Computed values

Crystal & Space group & Case & Functional & Resistivity times mean free path, ρλ (along c) [10⁻¹⁶ Ω m²] \\
\hline
LaAgCuIn3 & P-6m2 & - & r²SCAN & 20.00 \\
InGeGaTe$_3$ & P3m1 & - & r²SCAN & 27.53 \\
YAgSi & P6$_3$mc & using the YAgGe cell parameters & r²SCAN & 181.3 \\
Lu$_2$PtAl$_3$ & R$\bar{3}$m & using the La$_2$PtAl$_3$ cell parameters & PBEsol & 11.72 \\